Calculated properties

1. Cu2SiSe3 (space group Imm2): r2SCAN+D3(BJ)-ATM near-Fermi-level density of states (DOS, window half-width ≈ 0.2 eV) 0.070 states/eV per atom
2. VGaO₂ (space group R-3m), (11-20)-oriented surface, 6.9 Å thick film: HSE06 hybrid DFT near-Fermi-level density of states (DOS, window half-width ≈ 0.2 eV) 0.208 states/eV per atom
3. BaSrGe2 (space group Pmc21): v2-sregTM near-Fermi-level density of states (DOS, window half-width ≈ 0.2 eV) 0.343 states/eV per atom
4. NiAs-type nickel(II) sulfide, (10-10)-oriented surface, 8.8 Å thick film: DFT-LDA near-Fermi-level density of states (DOS, window half-width ≈ 0.2 eV) 0.718 states/eV per atom
5. SrCuAs, (11-20) film, about 8 Å thick (on the ordered crystal's own axes), with Bi for the outermost As: BLYP near-Fermi-level density of states (DOS, window half-width ≈ 0.2 eV) 0.389 states/eV per atom
6. Ca₂Mg₆Y (space group P6/mmm), (11-20)-oriented surface, 13.6 Å thick film: HSEsol (remark: doubtful) near-Fermi-level density of states (DOS, window half-width ≈ 0.2 eV) 0.862 states/eV per atom
7. PdAgZn₂ (space group Fm-3m), (110)-oriented surface, 10.8 Å thick film: rev-vdW-DF2 near-Fermi-level density of states (DOS, window half-width ≈ 0.2 eV) 0.339 states/eV per atom
8. SrAg₄Ge₂ (space group Cmmm): HSE06 hybrid DFT near-Fermi-level density of states (DOS, window half-width ≈ 0.2 eV) 0.293 states/eV per atom
9. Pt₂PdNi₃ (space group P3m1), (11-20)-oriented surface, 6.7 Å thick film: HSE06 hybrid DFT near-Fermi-level density of states (DOS, window half-width ≈ 0.2 eV) 0.250 states/eV per atom, degree of spin polarisation around E_F 12.37 %, maximum site-projected spin moment 1.434 μ_B
10. LaRhSn (space group P-62m), (10-10)-oriented surface, 12.8 Å thick film: HSE06 hybrid DFT near-Fermi-level density of states (DOS, window half-width ≈ 0.2 eV) 0.520 states/eV per atom
11. LaCu2P2 (space group P-3m1), (10-11) surface, 12.1 Å film: r2SCAN meta-GGA near-Fermi-level density of states (DOS, window half-width ≈ 0.2 eV) 0.672 states/eV per atom
12. Nb2V3Fe (space group P63/mmc), (10-10) surface, 12.9 Å film: HSE06 hybrid DFT near-Fermi-level density of states (DOS, window half-width ≈ 0.2 eV) 0.742 states/eV per atom
13. Mg₃Ir₂Ag, (110) slab, about 11 Å thick, orientation given in the ordered crystal's axes, with gold in place of the outermost silver: BEEF-vdW near-Fermi-level density of states (DOS, window half-width ≈ 0.2 eV) 0.432 states/eV per atom
14. RhPt₄Al₅ (space group P4/m), (110)-oriented surface, 19.1 Å thick film: optPBE-vdW near-Fermi-level density of states (DOS, window half-width ≈ 0.2 eV) 0.377 states/eV per atom
15. Nb4WSi3 (space group I4/mcm), (100) surface, 9.9 Å film: r2SCAN meta-GGA near-Fermi-level density of states (DOS, window half-width ≈ 0.2 eV) 0.690 states/eV per atom
16. Sc₂InS (space group R3m): HSE06 hybrid DFT near-Fermi-level density of states (DOS, window half-width ≈ 0.2 eV) 0.381 states/eV per atom, average electron speed at the Fermi level 4.750 10⁵ m/s
17. Ti10Sn7 (space group P-31m), (10-11) surface, 8.7 Å film: HISS near-Fermi-level density of states (DOS, window half-width ≈ 0.2 eV) 0.547 states/eV per atom
18. Pd5Au2Te (space group I4/mmm), (100) surface, 6.1 Å film: r2SCAN meta-GGA near-Fermi-level density of states (DOS, window half-width ≈ 0.2 eV) 0.702 states/eV per atom
19. Sc₂CoAl₄Ge₂ (space group I4/mmm), (100)-oriented surface, 8.0 Å thick film: HISS near-Fermi-level density of states (DOS, window half-width ≈ 0.2 eV) 0.409 states/eV per atom
20. Rh₄Pt (space group I4/m), (001)-oriented surface, 7.6 Å thick film: DFT-LDA near-Fermi-level density of states (DOS, window half-width ≈ 0.2 eV) 1.838 states/eV per atom
21. Zr₂Ta₃Si₄ (space group P2₁/c), (010)-oriented surface, 3.4 Å thick film: r2SCAN meta-GGA near-Fermi-level density of states (DOS, window half-width ≈ 0.2 eV) 0.736 states/eV per atom
22. Pt2Pd2Ni5 (space group C2/m), (100) surface, 15.6 Å film: HSE06 hybrid DFT near-Fermi-level density of states (DOS, window half-width ≈ 0.2 eV) 0.266 states/eV per atom, degree of spin polarisation around E_F -27.03 %, maximum site-projected spin moment 1.313 μ_B
23. Sr₂Ga₂Al (space group C2/m), (010)-oriented surface, 4.6 Å thick film: DFT (PBEsol) (remark: doubtful) near-Fermi-level density of states (DOS, window half-width ≈ 0.2 eV) 0.601 states/eV per atom
24. Fe₇Co₂ (space group P-3m1): r2SCAN meta-GGA near-Fermi-level density of states (DOS, window half-width ≈ 0.2 eV) 0.392 states/eV per atom, degree of spin polarisation around E_F -36.53 %, Voigt–Reuss–Hill shear modulus 99.61 GPa, aggregate Young's modulus Y (VRH) 255.6 GPa, stiffness matrix element C11 337.6 GPa, stiffness matrix element C12 133.7 GPa
25. SrCu2As2 (space group P4/nmm), (100) surface, 10.6 Å film: r2SCAN+SOC near-Fermi-level density of states (DOS, window half-width ≈ 0.2 eV) 0.322 states/eV per atom
26. TiPSe, (001) slab, about 12 Å thick, orientation given in the ordered crystal's axes, with sulfur in place of the outermost selenium: SOGGA near-Fermi-level density of states (DOS, window half-width ≈ 0.2 eV) 0.461 states/eV per atom
27. La2Sb (space group Pnma), (110) surface, 8.1 Å film: HSE06 hybrid DFT near-Fermi-level density of states (DOS, window half-width ≈ 0.2 eV) 0.647 states/eV per atom
28. Pd4Ag (space group R-3m), (10-11) surface, 7.1 Å film: HSE06 hybrid DFT near-Fermi-level density of states (DOS, window half-width ≈ 0.2 eV) 0.773 states/eV per atom
29. Ag₃Cu₇ (space group P4/mmm), (110)-oriented surface, 4.0 Å thick film: HSE06 hybrid DFT (remark: doubtful) near-Fermi-level density of states (DOS, window half-width ≈ 0.2 eV) 0.232 states/eV per atom
30. Ta₄Nb₅ (space group I4/mmm), (100)-oriented surface, 14.7 Å thick film: HSE06 hybrid DFT near-Fermi-level density of states (DOS, window half-width ≈ 0.2 eV) 0.819 states/eV per atom
31. Ag₄Cu₃ (space group I4mm), (100)-oriented surface, 5.6 Å thick film: DFT-LDA (remark: doubtful: the cells may differ in a second way, such as a distortion that only some of them made, so their differences needn't come from the stated change) near-Fermi-level density of states (DOS, window half-width ≈ 0.2 eV) 0.295 states/eV per atom
32. ordered Si₀.₅Sn₀.₅ (space group Pmna): DFT-LDA near-Fermi-level density of states (DOS, window half-width ≈ 0.2 eV) 0.086 states/eV per atom